DFT results

dissociation of adsorbed CH3CH2I into adsorbed CH2CH2I and H on Cl-precovered Ru(0001) (5.9 Cl atoms per nm²), 1.02 nm² cell by r2SCAN+rVV10//rev-vdW-DF2 (remark: not checked against measurements) -> reaction energy (each species adsorbed separately) 0.49 eV
Ge(100) 2×1 with both atoms of every dimer bearing one I, etch step (*Ge)2(*GeI)GeI + Br(g) → (*Ge)2GeIBr + *GeI• (Br• breaking the Ge-Ge dimer bond), 1.28 nm² cell by RPBE//r2SCAN+rVV10 (remark: not checked against measurements; a ligand bridges two atoms, which the equation doesn't show; its electronic state is in doubt; without the halogen atom's spin-orbit coupling) -> reaction energy (from the separated reactants to the product) 0.19 eV
the reaction CC(CF3)O* → CF3CO* + C* on Ir(100) by optB88-vdW//rev-vdW-DF2 (remark: not checked against measurements) -> reaction energy (each species adsorbed separately) -0.82 eV
surface step Al(CH3)2Cl* → Al(CH3)Cl* + CH3* on Al-terminated ZrAl3(110) with the D0₂₃ structure by optB88-vdW//rev-vdW-DF2 (remark: this method puts whole depositions too far uphill) -> reaction energy (each species adsorbed separately) -0.05 eV
amorphous phase of ZrO2, reaction Zr-O + CH3OH → Zr-OCH3 + H-O of one molecule with one Zr-O bond, at one 2.01 Å bond picked for a low transition state, with the attacked Zr bonded to 7 O, and the leaving O to 2 Zr at an angle of 150° to the bond by rev-vdW-DF2 on r2SCAN+rVV10 geometries (remark: the same calculation in r2SCAN+rVV10 missed its lab check on reaction energies; a learned potential made the glass; other bonds change too; the search is unsure in glasses with a metal; the molecule falls apart with no barrier; includes a lasting rearrangement of the glass) -> reaction energy (from the free gas and the empty glass, negative if favourable) 0.00 eV
reaction Ni(EtCp)* + H* → Ni* + EtCpH* on Ni/Si-terminated NiSi(010) (axes b < a < c), EtCpH: 1-ethylcyclopentadiene by rev-vdW-DF2 (remark: this method puts whole depositions too far uphill) -> reaction energy (each species adsorbed separately) -0.32 eV
reaction AlH(CH3)2Cl* + RuCl3* → Ru(CH3)Cl3* + AlH(CH3)Cl* on the Al/Ru-terminated RuAl(110) surface by RPBE//rev-vdW-DF2 (remark: this method puts whole depositions too far uphill) -> reaction energy (each species adsorbed separately) -1.38 eV
dissociation of adsorbed CHCHCHCCHCH into adsorbed CHCHCCHCHC and H on Rh(100) by RPBE//rev-vdW-DF2 (remark: not checked against measurements) -> reaction energy (each species adsorbed separately) -0.09 eV